First-principles data

formula, functional, remark, result
single adatom of Ru on W(110) with one quarter of its top-layer sites taken by Ta, RPBE, not checked against measurements; the added element's arrangement is assumed, hopping diffusion barrier E_hop along the lowest-barrier direction 1.122 eV
single adatom of Cu on Ru(0001) with one quarter of its top-layer sites taken by In, RPBE, not checked against measurements; the added element's arrangement is assumed, hopping diffusion barrier E_hop along the lowest-barrier direction 0.536 eV
single adatom of Ru on Cu(111) with one quarter of its top-layer sites taken by Ni, RPBE, not checked against measurements; the added element's arrangement is assumed, hopping diffusion barrier E_hop along the lowest-barrier direction 0.541 eV
lone Ir atom adsorbed on Ta(110) with both in-plane lattice constants expanded by 3%, GGA-PBEsol, not checked against measurements, hopping diffusion barrier E_hop along the lowest-barrier direction 0.861 eV
isolated Ru adatom on one Pt layer pseudomorphic with Ir(111), RPBE, not checked against measurements; the added element's arrangement is assumed, hopping diffusion barrier E_hop along the lowest-barrier direction 0.154 eV
single Mo adatom on Mo(110) with a 3:1 Mo:Cu mixed surface layer, GGA-PBEsol, not checked against measurements; the added element's arrangement is assumed, hopping diffusion barrier E_hop along the lowest-barrier direction 0.955 eV; activation energy for adatom exchange with a surface atom 0.999 eV
single adatom of Ru on Co(0001) with one quarter of its top-layer sites taken by Au, r2SCAN+rVV10, not checked against measurements; the added element's arrangement is assumed, hopping diffusion barrier E_hop along the lowest-barrier direction 0.764 eV
single Rh adatom on Rh(111) with a 3:1 Rh:Ta mixed surface layer, r2SCAN+rVV10, not checked against measurements; the program warned about an electronic state; the slab's magnetism may be an artefact; the added element's arrangement is assumed, hopping diffusion barrier E_hop along the lowest-barrier direction 0.594 eV
single Ti atom adsorbed on monolayer MoS2, HSE06//r2SCAN+rVV10, "the same calculation in r2SCAN+rVV10 missed its lab check on barriers; the adatom is metastable, as it's lower once it enters or rearranges the surface; it may sink or react before it hops; functionals disagree on its spin", hopping diffusion barrier E_hop along the lowest-barrier direction 0.392 eV